DFT results

Within DFT (PBE), zinc-blende InAs (F-43m) is found to have a cell parameter a of 6.189 Å, a ρ_calc of 5.317 g/cm3, an average nearest-neighbor distance of 2.680 Å and an average distance d_avg from As to the 4 nearest atoms of 2.680 Å. In experiments on it, a = 6.058 Å (zincblende, ambient conditions) and the density is 5.667 g/cm³ (cubic, 300 K).
Within DFT (PBEsol), a (100)-oriented NiPdGe2 surface (Pmn21) (7.0 Å film) is found to have a work function Φ of 4.62 eV.
Within PBE+D3(BJ), a freestanding sheet of ordered MoS1.5Te0.5 (Cm) (1 layer) is found to have a cleaving energy of 0.57 J/m².
A (100)-oriented slab of Sr4As2O (about 7 Å thick (on the ordered crystal's own axes), with Ca for the outermost Sr) was studied in DFT (r2SCAN), where its work function Φ equals 3.07 eV.
A neutral vacant aluminum site (Va_Al) (site 3 of 5) in TiCuAl4 (Cmmm) (24-atom cell) was studied in DFT (r2SCAN), where its DOS near EF (about ±0.4 eV) equals 0.381 states/eV per atom.
The (111) surface of W (tungsten) (Im-3m) (10.9 Å film) was studied in DFT (PBEsol), where its DOS near EF (about ±0.2 eV) equals 0.480 states/eV per atom.
In3NAsSb (Cm) was studied in vdW-DF, where its atomic volume equals 28.1 A^3/atom.
Within PBE+D3, orthorhombic copper germanium selenide is found to have a DOS near EF (about ±0.2 eV) of 0.149 states/eV per atom.